We ran DFT-r2SCAN on Cu substituting for Zn (site 2 of 2) in Zn₂HgCdSe₄ [P1] (1 in every 8 substituted) and found that its cell parameter a is 4.153 Å, its length of lattice vector b is 7.182 Å, its length of lattice vector c is 7.267 Å, its mean distance between the dopant and its 4 nearest neighbours is 2.441 Å and its atomic volume change ΔΩ/Ω_0 is -0.860 %.

We ran DFT-r2SCAN on Nb substituting for Cu in hexagonal delafossite CuScO₂ (1 in every 8 substituted) and found that its net μ_spin per cell is 2 μB.

When RhLa [P2₁/m] is calculated with DFT-r2SCAN, the bulk elastic modulus is 79 GPa.

We ran PET-OMat-S (machine-learned potential) on Sn₂Sr₄SbP₃ [Cm] and found that its isotropic aggregate V_S is 1.723 km/s and its Debye temperature from elastic wave velocities is 185.6 K.